4H-SiC, aluminum–fluorine defect pair (Al_{Si}–F_{C}), 4H polytype, charge +1, spin 1/2, on the hexagonal site of Si and the quasi-cubic site of C, about Cs symmetry, nucleus: Si with 4 C at 1.88 to 1.92 Å, 2.91 Å from the atom with the most spin, mean of 2 alike by DD-PBE0 on HSE06 geometries (remark: this charge is never the stable one) -> net spin on the atom (in its Voronoi cell) 0.011 electrons